Computed values

Q: What does MACE-MPA-0 (machine-learned potential) give for tetragonal PtV2Si2 [P4/mbm, no. 127]?
A: The wavenumber of the lowest-lying optical phonon at the Brillouin zone centre (negative if imaginary) is 71.42 1/cm.

Task: estimate the r2SCAN result for tetragonal BaSrAu2 [P4/mmm, no. 123].
Answer: calculated density 8.662 g/cm³, mean nearest-neighbour distance 3.340 angstrom, a-axis length 3.912 angstrom, length of lattice vector c 7.751 angstrom and mean Sr-site bond distance (CN = 8) 3.301 angstrom

Task: estimate the PET-OMAD-S (machine-learned potential) result for tetragonal KBaSeBr [P4/mmm, no. 123].
Answer: E_form -1.9 eV/atom

Task: estimate the PBEsol result for tetragonal V2RhGa [P4/mmm, no. 123].
Answer: wavenumber of the lowest-lying optical phonon at the Brillouin zone centre (negative if imaginary) 155.9 1/cm

Task: estimate the HSE06 result for tetragonal Hg2SnGeP4 [I-4, no. 82].
Answer: calculated E_g (direct) 0.608 eV and reciprocal of the direction-averaged inverse hole effective mass 0.106 m_e

Q: What does AM05 give for rhombohedral Zn3CdC4N8 [R-3m, no. 166]?
A: The electron effective mass is 0.67 m_e.

Task: estimate the PBEsol result for Ni2SnO4 [Fd-3m] (remark: not the ground state; without LO-TO splitting).
Answer: highest Γ-point phonon frequency 591 1/cm

Task: estimate the PBEsol result for tetragonal Ti2NbSb [P4/mmm, no. 123].
Answer: wavenumber of the lowest-lying optical phonon at the Brillouin zone centre (negative if imaginary) 141.9 1/cm, 300 K lattice-scattering resistivity in the basal plane 29.04 μΩ-cm, e-ph resistivity at 300 K (I ∥ c) 20.90 μΩ-cm, λ 0.333 and mean free path of electrons at 300 K 5.291 nm

Task: estimate the BLYP result for Ga2Al2AsSb3 [P3m1].
Answer: calculated band gap 0.0 eV

Task: estimate the HSEsol result for Ag3CuAu2Sn2 [Amm2].
Answer: calculated band gap 0.0 eV

Task: estimate the HSE06 result for orthorhombic K2Ag2TiS4 [C222, no. 21].
Answer: calculated E_g (direct) 2.989 eV and reciprocal of the direction-averaged inverse hole effective mass 0.757 m_e

Q: What does r2SCAN give for monoclinic Be2Zn3CdSe2Te4 [C2, no. 5]?
A: The reciprocal of the direction-averaged inverse hole effective mass is 0.277 m_e.